First-principles data

r2SCAN gives O3-sodium chromite (R-3m) a ΔE_f of -2.29 eV/atom. Experimentally, it has a formation enthalpy of -208.9 kcal/mol, or -2.265 eV/atom (298 K).
r2SCAN predicts that Mn2Pt5Ga (Pbam) has a ΔE_f of -0.66 eV/atom.